DFT results

crystal & symmetry & method & minimum interatomic distance [Å] \\
\hline
InAl3P2As2 & Cm & HSE06 & 2.361 \\